Calculated properties

compound; symmetry; system; functional; remark; change in the relaxed work of separation per Ta atom (its segregation energy from the crystal to the new surface, negative if it embrittles) [eV]; relative change in the relaxed work of separation (from the pure crystal's) [%]
Ru; P63/mmc; cleavage through a sheet of Ta on Ru sites in the (0001) plane, 15.79 Ta per nm² or 1 per primitive cell of the plane, neutral cell, cut between atomic planes 2.13 Å apart; r2SCAN+rVV10 on r2SCAN geometries; "the same calculation in r2SCAN missed its lab check; may be of another magnetic state"; 0.02; 1.0